CaF2-type NiSi₂, Bi at the Ni position (BiNi), on 1 of 16 sublattice sites by r2SCAN+rVV10 => D(E) averaged from about 0.4 eV below to about 0.4 eV above E_F 0.320 states/eV per atom
cubic CaYRhPd (F4̄3m, #216), neutral Ca vacancy (VCa), 32 atoms per supercell by DFT (PBEsol) => D(E) averaged from about 0.4 eV below to about 0.4 eV above E_F 0.473 states/eV per atom